Calculated properties

We ran ωB97M-V/SMD//B3LYP-D4 on the solvated intermediate in oxidation of the Si-Ge bond of cluster SiH(OH)$_{2}$-GeH$_{3}$ (SiGe model) by ClO⁻ in aqueous solution (3 further explicit waters, etchant at 1 mol/L, multistep oxidation; at this point: adduct) and found that its Wiberg bond order between the central Si and the leaving Ge is 0.82, its intrinsic atomic orbital partial charge on the central silicon atom is 1.29 e and its net atomic charge of the leaving Ge from IAO population analysis is 0.09 e.
When the intermediate in the aqueous oxidation of the Si-Ge bond of SiH2(GeH3)-GeH3 (a cluster model of SiGe) by HO2⁻ (4 further explicit waters, etchant at 1 mol/L, multistep oxidation; at this point: adduct) is calculated with ωB97M-V/SMD//B3LYP-D4, the Wiberg bond order between the central Si and the leaving Ge is 0.92, the intrinsic atomic orbital partial charge on the central silicon atom is 0.58 e, the net atomic charge of the leaving Ge from IAO population analysis is 0.15 e and the Wiberg bond index of the newly formed Si–O bond is 0.38.
When the first activated complex formed as HF splits the silicon–germanium bond of SiF$_{3}$-Ge(SiH$_{3}$)$_{3}$ (a cluster mimicking SiGe) in aqueous solution (3 further explicit waters, etchant at 1 mol/L, associative path; at this point: Si-F forms and H transfer) is calculated with ωB97M-V/SMD//B3LYP-D4, the Wiberg bond order between the central Si and the leaving Ge is 0.92, the intrinsic atomic orbital partial charge on the central silicon atom is 1.71 e, the net atomic charge of the leaving Ge from IAO population analysis is -0.35 e and the WBI(Si–F, forming) is 0.14.
When the first activated complex formed as HF splits the silicon–germanium bond of Si(OH)$_{3}$-Ge(SiH$_{3}$)$_{3}$ (a cluster mimicking SiGe) in aqueous solution (3 further explicit waters, etchant at 1 mol/L, associative path; at this point: Si-F forms) is calculated with ωB97M-V/SMD//B3LYP-D4, the Wiberg bond order between the central Si and the leaving Ge is 0.84, the intrinsic atomic orbital partial charge on the central silicon atom is 1.61 e, the net atomic charge of the leaving Ge from IAO population analysis is -0.37 e and the WBI(Si–F, forming) is 0.20.
When the second transition state in the aqueous oxidation of the Si-Ge bond of Si(OH)2F-GeH3 (a cluster model of SiGe) by HO2⁻ (3 further explicit waters, etchant at 1 mol/L, multistep oxidation; at this point: Ge-O forms, Si-Ge breaks and O-O breaks) is calculated with ωB97M-V/SMD//B3LYP-D4, the Wiberg bond order between the central Si and the leaving Ge is 0.58, the intrinsic atomic orbital partial charge on the central silicon atom is 1.71 e and the net atomic charge of the leaving Ge from IAO population analysis is 0.10 e.
We ran ωB97M-V/SMD//B3LYP-D4 on the third transition state in the aqueous oxidation of the Si-Ge bond of SiF3-Ge(GeH3)3 (a cluster model of SiGe) by peracetic acid (3 further explicit waters, etchant at 1 mol/L, multistep oxidation; at this point: Ge-O forms, Si-Ge breaks and O-O breaks) and found that its Wiberg bond order between the central Si and the leaving Ge is 0.67, its intrinsic atomic orbital partial charge on the central silicon atom is 1.71 e and its net atomic charge of the leaving Ge from IAO population analysis is -0.20 e.